Simulation summary

According to PET-OMat-S (machine-learned potential), Cs7K5In2As6 (Pm) (remark: doubtful: the cell and its end members may not have kept one structure) has an energy of mixing from Cs6InAs3 and K6InAs3 in the P21/m structure of 12.41 meV/atom. At the r²SCAN+D3(BJ)-ATM level, Cs9K3In2As6 (Pm) (remark: doubtful: it includes the strain energy of another functional's geometry) shows an energy of mixing from Cs6InAs3 and K6InAs3 in the P21/m structure of 15.98 meV/atom.